| compound | case | theory | remark | result |
|---|---|---|---|---|
| gaseous PH2(NiPr2) | name: (diisopropylamino)phosphine | ωB97M-V//ωB97X-D3(BJ) | the ion is at best metastable | change in the cation's energy on relaxing from the neutral's geometry -0.68 eV |
| gaseous SbMe2(NHtBu) | name: (tert-butylamido)dimethylantimony | ωB97M-V//ωB97X-D3(BJ) | - | change in the cation's energy on relaxing from the neutral's geometry -0.79 eV |
| gaseous W(C2Me2)(CO)5 | name: (2-butyne)pentacarbonyltungsten | ωB97M-V//ωB97X-D3(BJ) | - | change in the cation's energy on relaxing from the neutral's geometry -0.28 eV |
| gaseous TaF4(NiPr2) | name: (diisopropylamido)tetrafluorotantalum | ωB97M-V//ωB97X-D3(BJ) | the ion is at best metastable | change in the cation's energy on relaxing from the neutral's geometry -1.07 eV |
| gaseous Sn(OH)(iPr-amd) | name: (N,N'-diisopropylacetamidinato)(hydroxo)tin | ωB97M-V//ωB97X-D3(BJ) | - | change in the cation's energy on relaxing from the neutral's geometry -0.44 eV |
| gaseous SePhCl | name: chloro(phenyl)selenium | ωB97M-V//ωB97X-D3(BJ) | - | change in the cation's energy on relaxing from the neutral's geometry -0.47 eV; change in the anion's energy on relaxing from the neutral's geometry -1.19 eV |
| gaseous SbH(iPr)2 | name: hydridodiisopropylantimony | ωB97M-V//ωB97X-D3(BJ) | - | change in the cation's energy on relaxing from the neutral's geometry -0.46 eV |
| gaseous Se(NH2)(OtBu) | name: amido(tert-butoxo)selenium | ωB97M-V//ωB97X-D3(BJ) | - | change in the cation's energy on relaxing from the neutral's geometry -0.60 eV |